Simulation summary

Crystal	Space group	Theory	Remark	Energy of mixing from PbBrI and PbBrCl in the P21/m structure [meV/atom]
Pb2Br2ICl	Pm	r²SCAN+rVV10	doubtful: the cell and its end members may not have kept one structure	23.01